First-principles data

r²SCAN+rVV10 gives the (001) Cu2In2Te3S surface (C2, No. 5) (top layer half a plane of Te, then Cu) an outward relaxation of surface Te atoms relative to the slab center of 0.24 Å. r²SCAN+rVV10 with HSE06 band edges gives Te vacancy in MgZn2Te3 (Cc) (site 4a at 0.37 0.24 0.63) (remark: further charges may be stable) a charge-state transition level (2+/0) referenced to the VBM of 1.14 eV and a charge-state transition level (2+/0) under the CBM of 1.45 eV.